crystal & symmetry & case & theory & remark & result \\
\hline
LiSr2RuO6 & I4/m & - & HSE & - & net moment 0.10 μB per atom \\
NbCo3Zn2 & P4/mmm & - & GGA-PBEsol & - & computed band gap 0.00 eV \\
TaV₂C₂ & Immm & - & r²SCAN & - & volume 11.4 Å³ per atom \\
Zr3TaC2 & P-3m1 & - & GGA-PBEsol & - & computed band gap 0.00 eV \\
V₂CoGa & Immm & - & GGA-PBEsol & - & density of states within about 0.2 eV of the Fermi level 0.888 states/eV per atom; mean Fermi velocity 2.523 10⁵ m/s \\
AsS₂ & C2/m & - & DFT-LDA & - & energy of formation -0.19 eV per atom \\
HfSnPtS₆ & P3m1 & - & rev-vdW-DF2 & - & energy of formation -0.90 eV per atom \\
Pt₃CuAl₄ & Pmmm & - & r²SCAN & - & density of states within about 0.2 eV of the Fermi level 0.236 states/eV per atom \\
SiSe₂ & P-3m1 & +0.75% biaxial strain parallel to (0001) & PBEsol+D3(BJ) & - & computed smallest direct gap 1.203 eV \\
C₇H₅FO₂ & P2₁ & - & MS-PBEl & doubtful: it includes the strain energy of another functional's geometry & energy of formation -0.34 eV per atom \\
SnC & Imm2 & - & rev-vdW-DF2 & - & density 6.751 g/cm³; mean distance to the nearest neighbour 2.136 Å; lattice constant a 3.455 Å; lattice constant b 10.68 Å; lattice constant c 6.973 Å; mean distance from the Sn site to its first shell of neighbours 2.250 Å \\
Mg₂Cd₂S₃Se & Pmm2 & - & GGA-PBEsol & - & lowest optical phonon at the zone centre (negative if imaginary) 47.52 cm⁻¹; onset of strong absorption (10 per μm) 3.278 eV; reflectance at 589 nm 21.08 %; refractive index at 589 nm 2.675; extinction coefficient at 589 nm 0.227; refractive index at 193 nm 2.102 \\
Li₉Mg₂CdO₃ & P-3m1 & - & r²SCAN & - & energy of formation -0.85 eV per atom \\
ordered Hf₀.₂Ti₀.₈Te₂ & P-3m1 & - & rev-vdW-DF2 & - & density of states within about 0.4 eV of the Fermi level 0.501 states/eV per atom \\
InSnSe & R-3m & - & optB88-vdW & - & volume 32.8 Å³ per atom \\
MnAl & Pm-3m & - & PBEsol+DMFT & - & largest lasting moment of a d shell in the paramagnet 2.459 μB; largest instantaneous moment of a d shell 2.895 μB \\
NiCuAl & Imma & at a pressure of 4.5 GPa & r²SCAN & - & volume 12.0 Å³ per atom \\
CuCNSe & P6₃mc & constrained to the CuCNS lattice & HSE & - & computed smallest direct gap 3.151 eV; median energy of the optical transitions 6.600 eV \\
Cu2CdSiS2Se2 & C2 & - & GGA-PBEsol & - & transverse speed of sound in a polycrystal 2.363 km/s; elastic Debye temperature 290.0 K \\
MgCd₄S₃Se₂ & R3m & - & r²SCAN & - & elastic constant C13 39.44 GPa; elastic constant C33 91.61 GPa; elastic constant C44 14.34 GPa; Poisson's ratio (Hill average) 0.364; longitudinal speed of sound in a polycrystal 4.121 km/s; transverse speed of sound in a polycrystal 1.907 km/s \\
Ba₂LaAu & Pmmn & - & GGA-PBEsol & - & volume 41.6 Å³ per atom \\
ZnSc2GeN4 & I-42m & - & MACE-MPA-0+D3(BJ) (machine-learned potential) & without LO-TO splitting & top optical phonon 655 cm⁻¹ \\
TaV₂Ni₆Hg₃ & Cmmm & constrained to the TaV₂Ni₆Zn₃ lattice & BEEF-vdW & - & density of states within about 0.4 eV of the Fermi level 0.734 states/eV per atom \\
Zr₃Ni & Pm-3n & - & MACE-MPA-0 (machine-learned potential) & - & shear modulus (Hill average) 15.81 GPa; Young's modulus (Hill average) 45.04 GPa; elastic constant C11 138.5 GPa; elastic constant C12 79.80 GPa; elastic constant C44 10.17 GPa; Poisson's ratio (Hill average) 0.424 \\